Calculations on Ni impurity at the (11-21) symmetric tilt boundary with [1-100] tilt axis in hexagonal close-packed Ru (solute concentration at the boundary of 1 atom/0.84 nm²) with RPBE (remark: the same calculation in r2SCAN missed its lab check) yield a min E_seg vs. substitutional solute in bulk Ru (E_seg < 0: segregation favored) of -0.37 eV.